First-principles data

Q: What does PBEsol give for a (10-11) film of Ga2Fe3 (≈8-Å-thick layer)?
A: The unit cell dimension a is 4.941 Å, the unit-cell parameter b is 12.61 Å, the mean distance to the closest neighbouring atom is 2.393 Å and the vertical height h between the lowest and highest atoms is 7.359 Å.